According to HSE06 on r²SCAN geometries, a Zn atom (bonded to 4 O; 3.43 Å from the defect) at an O vacancy holding one H (charge +1; as H on metal; the missing O was bonded to 1 Ga and 3 Zn; nearest metals Ga at 1.9 Å, Zn at 2.1 Å, Zn at 2.7 Å, Zn at 3.3 Å and Zn at 3.4 Å) in low-density a-InGaZnO4 model with ρ = 5.53 g·cm⁻³ (remark: such values missed their lab check; a learned potential made the glass; the sign means little, as η is near 1) has an electric quadrupole interaction constant C_Q(⁶⁷Zn) of -26.6 MHz.